We ran derived from HSE06, and from the study of self-trapping (r2SCAN, with the carrier's self-interaction removed), with any spin-orbit correction on CsGaTiGeO$_6$ [C2, no. 5] and found that its calculated electron polaron level relative to the valence band maximum, with any spin-orbit correction to E$_g$ is 3.48 eV.
We ran derived from HSE06, and from the study of self-trapping (r2SCAN, with the carrier's self-interaction removed), with any spin-orbit correction on Hf$_4$As$_8$O$_{27}$ [P1, no. 1] and found that its calculated electron polaron level relative to the valence band maximum, with any spin-orbit correction to E$_g$ is 1.85 eV.